1. hydroxylated α-cristobalite SiO2(101) (single silanols, 4.9 OH/nm²), O atom (in C9H24N3O3Zr; bonded to O and C; accepting 2 H bonds from O) of the adsorbed product of the step O-Zr(NEtMe)3* + O3 → O-Zr(NEtMe)2(NMeCHMe-OOOH)* (earlier: Zr(NEtMe)4 binds at O-H and loses NEtMe as HNEtMe), at a coverage of 0.61/nm²: PBEsol ΔSCF on r²SCAN+rVV10 geometries (remark: its lab check passed, but had no case like this; the product may have lower forms; less sure, as electrons probably drifted into a level that the hole pulls down) O 1s binding energy (referenced to the vacuum level of the adsorbate-free surface, calibrated to one measured line) 538.56 eV, O 1s CLS relative to the substrate component 0.62 eV
2. hydroxylated anatase TiO2(001), with 4.7 terminal OH per nm², surface O atom (bonded to Ti, and to Ti of the adsorbate; accepting an H bond from O; 0.1 Å above the adsorbate-free surface's top heavy atom) beside the adsorbed product of the step O-H* + Ti(NEt2)4 → O-Ti(NEt2)3* + HNEt2, coverage 0.78 per nm²: r²SCAN ΔSCF on r²SCAN+rVV10 geometries (remark: its lab check passed, but had no case like this; the real surface's full reconstruction is left out; the product may have lower forms) O 1s binding energy (referenced to the vacuum level of the adsorbate-free surface, calibrated to one measured line) 535.53 eV, O 1s CLS relative to the substrate component -0.12 eV, O 1s CLS in the initial-state approximation, relative to the substrate peak -0.39 eV, O 1s XPS shift due to final-state effects, measured from the substrate's own peak 0.27 eV
3. bare Mo(110), O atom (bonded to C and Hf) of intact adsorbed Hf(OEt)4, coverage 0.65 per nm²: r²SCAN ΔSCF on r²SCAN+rVV10 geometries (remark: its lab check passed, but had no case like this) O 1s core-level binding energy (CLBE, Fermi-level reference, aligned to one measured peak) 531.38 eV
4. hydroxylated hexagonal La2O3(0001) (10.0 OH/nm²), surface O atom (bonded to H and 2 La; accepting an H bond from N; 0.1 Å above the adsorbate-free surface's top heavy atom) beside intact adsorbed aniline, at a coverage of 0.83/nm²: HSE06 ΔSCF on r²SCAN+rVV10 geometries (remark: its lab check passed, but had no case like this; one of several forms of this termination; the surface is metastable, as it has a lower form; a bond of the surface opens; a little less sure, as it converged slowly) O 1s binding energy (referenced to the vacuum level of the adsorbate-free surface, calibrated to one measured line) 534.51 eV
5. clean InP(110), O atom (bonded to H and C) of intact adsorbed HCOOH, at a coverage of 0.68/nm²: PBEsol ΔSCF on r²SCAN+rVV10 geometries (remark: its lab check passed, but had no case like this; less sure, as electrons probably drifted into a level that the hole pulls down) O 1s binding energy (referenced to the vacuum level of the adsorbate-free surface, calibrated to one measured line) 538.76 eV
6. hydroxylated α-Al2O3(0001), with 15.3 bridging OH per nm², surface O atom (bonded to 2 Al, and to B of the adsorbate; 0.1 Å below the adsorbate-free surface's top heavy atom; one of 2 alike) beside the adsorbed product of the step O-H* + O-BCl2* → (O)2BCl* + HCl (earlier: BCl3 binds at O-H and loses Cl as HCl), coverage 0.73 per nm²: HSE06 ΔSCF on r²SCAN+rVV10 geometries (remark: its lab check passed, but had no case like this; the product may have lower forms) O 1s binding energy (referenced to the vacuum level of the adsorbate-free surface, calibrated to one measured line) 534.76 eV, O 1s CLS relative to the substrate component 0.61 eV
7. clean (-111)-oriented monoclinic HfO2 surface, O atom (bonded to C; 5.4 Å above the adsorbate-free surface's top heavy atom) of intact adsorbed W(CO)6, at a coverage of 0.76/nm²: HSE06 ΔSCF on r²SCAN+rVV10 geometries (remark: its lab check passed, but had no case like this) O 1s binding energy (referenced to the vacuum level of the adsorbate-free surface, calibrated to one measured line) 538.03 eV, O 1s CLS relative to the substrate component 2.54 eV
8. pristine Cu(100), O atom (bonded to H and C, and to 2 Cu of the surface) of intact adsorbed iPrOH, at a coverage of 0.99/nm²: RPBE ΔSCF on r²SCAN+rVV10 geometries O 1s core-level binding energy (CLBE, Fermi-level reference, aligned to one measured peak) 533.33 eV
9. bare Ge(100), with buckled dimers (p(2×2)), O atom (in C5O5W; bonded to C; 1.7 Å above the adsorbate-free surface's top heavy atom; one of 4 alike) of reacted W(CO)6 (split into C5O5W (on Ge) and CO (on Ge)), coverage 0.78 per nm²: PBEsol ΔSCF on r²SCAN+rVV10 geometries (remark: its lab check passed, but had no case like this; other products may be lower) O 1s binding energy (referenced to the vacuum level of the adsorbate-free surface, calibrated to one measured line) 537.51 eV
10. OH-terminated Si(111) (one OH per surface Si atom), surface O atom (bonded to H and Si, and to Mo of the adsorbate; 0.1 Å below the adsorbate-free surface's top heavy atom; one of 2 alike) beside reacted MoO2Cl2 (split into Cl2MoO (on O) and O (on Si)), at a coverage of 0.87/nm²: PBEsol ΔSCF on r²SCAN+rVV10 geometries (remark: its lab check passed, but had no case like this; an idealized termination; other products may be lower) O 1s binding energy (referenced to the vacuum level of the adsorbate-free surface, calibrated to one measured line) 536.83 eV
11. (0001)-oriented wurtzite-phase ZnO, surface-hydroxylated to 5.6 bridging OH groups/nm², surface O atom (bonded to H and Zn, and to C of the adsorbate; donating an H bond to O; 0.7 Å above the adsorbate-free surface's top heavy atom) beside intact adsorbed C2H4, at a coverage of 0.92/nm²: r²SCAN ΔSCF on r²SCAN+rVV10 geometries (remark: the slab has an unscreened polarization field; the slab's own field lowers the top's lines by roughly 0.2 eV against the substrate's; a bond of the surface opens) O 1s binding energy (referenced to the vacuum level of the adsorbate-free surface, calibrated to one measured line) 535.38 eV, O 1s CLS relative to the substrate component 2.10 eV, O 1s CLS in the initial-state approximation, relative to the substrate peak 0.85 eV
12. clean (-111)-oriented monoclinic ZrO2 surface, surface O atom (bonded to 2 Zr, and to Si of the adsorbate; 0.1 Å above the adsorbate-free surface's top heavy atom) beside intact adsorbed Si2Cl6, at a coverage of 0.75/nm²: r²SCAN ΔSCF on r²SCAN+rVV10 geometries (remark: its lab check passed, but had no case like this; at best metastable, as a reacted form is lower) O 1s binding energy (referenced to the vacuum level of the adsorbate-free surface, calibrated to one measured line) 535.59 eV, O 1s CLS relative to the substrate component 0.45 eV, O 1s CLS in the initial-state approximation, relative to the substrate peak -0.04 eV, O 1s XPS shift due to final-state effects, measured from the substrate's own peak 0.49 eV